DFT results

Compound, Case, Method, Remark, Result
α-cristobalite SiO2(101) with a single-silanol density of 4.9 nm⁻², "band of the bend of CH bonded to two C and Hf (mixed with the C-C stretch of CH bonded to two C and Hf; the highest in wavenumber of 6 such; 4 modes per cell) at the reacting site after the step O-H* + HfCp2Me2 → O-Hf(C5H5)2Me* + CH4, 1.6 nm² supercell", rev-vdW-DF2, such values missed their lab check in r2SCAN+rVV10; the product may have lower forms, mean harmonic wavenumber weighted by IR intensity 1428 cm⁻¹
aminated monoclinic-phase HfO2(001) surface with 3.8 nm⁻² bridging NH2 plus 3.8 nm⁻² bridging OH, "band of the wag of NH2 bonded to two Hf (mixed with the twist of NH2 bonded to two Hf; one mode per cell) at the reacting site before the step N-H* + SiMe3(NMe2) → N-SiMe3* + HNMe2, 1.1 nm² supercell", r2SCAN+rVV10, such values missed their lab check in r2SCAN+rVV10, vibrational frequency in the harmonic approximation 728 cm⁻¹; harmonic wavenumber after deuteration (H → D) 564 cm⁻¹
hydroxylated α-Al2O3(0001) surface with 15.3 bridging OH groups per nm², "band of the symmetric Mo-O stretch of O bonded to two Al and Mo (mixed with the skeletal bend at Al bonded to six O; bend of OH bonded to two Al; one mode per cell) at the reacting site before the step O-H* + (O)2MoF4* → (O)3MoF3* + HF (earlier: MoF6 binds at O-H and loses F as HF, then the grafted group loses F as HF to another O-H), 1.4 nm² supercell", rev-vdW-DF2, such values missed their lab check in r2SCAN+rVV10, vibrational frequency in the harmonic approximation 797 cm⁻¹
clean Ir(111), "band of the antisymmetric deformation of CH3 bonded to C (4 modes per cell) at the reacting site after the step ZnEt* → Zn* + Et* (earlier: ZnEt2 dissociates at its bond to Et), 1.0 nm² supercell", GGA-PBEsol, such values missed their lab check in r2SCAN+rVV10; the product may have lower forms, mean harmonic wavenumber weighted by IR intensity 1360 cm⁻¹
bixbyite In2O3, "N-Ti pair (N_O–Ti_In), charge +2, C1 symmetry, local vibrational mode: the highest of 2, mainly a stretch of O-N", RPBE at r2SCAN's lattice, "its lab check passed, but had no case like this", vibrational frequency in the harmonic approximation 796 cm⁻¹
β-Si3N4(0001) with 6.0 NH2 and 6.0 NH per nm², "band of the twist of NH2 bonded to Hf and Si (mixed with the rock of NH2 bonded to Hf and Si; the lower in wavenumber of 2 such; one mode per cell) at the reacting site before the step N-H* + N-Hf(NH2)3* → (N)2Hf(NH2)2* + NH3 (earlier: HfCl4 binds at N-H and loses Cl as HCl, then NH3 replaces the grafted group's Cl with NH2, releasing HCl (three times)), 1.5 nm² cell", r2SCAN+rVV10, such values missed their lab check in r2SCAN+rVV10, vibrational frequency in the harmonic approximation 901 cm⁻¹
clean Ru(0001), "band of the in-plane vibration of H bonded to three Ru (the lower in wavenumber of 2 such; 3 modes per cell) at the reacting site before the step SiH2* → SiH* + H* (earlier: SiH4 dissociates at its bond to H, then the fragment gives H to the face), 1.0 nm² supercell", GGA-PBEsol, "such values missed their lab check in r2SCAN+rVV10; one H had left the Si atom beforehand, which the equation doesn't show", mean harmonic wavenumber weighted by IR intensity 707 cm⁻¹
clean GaN(10-10) slab, "band of the Hf-N stretch of N bonded to two C and Hf (mixed with the rock of CH3 bonded to N; one mode per cell) at the reacting site after the step Hf(NMe2)4 → Hf(NMe2)3* + NMe2*, 1.0 nm² supercell", r2SCAN+rVV10, the product may have lower forms, vibrational frequency in the harmonic approximation 513 cm⁻¹; harmonic wavenumber after deuteration (H → D) 456 cm⁻¹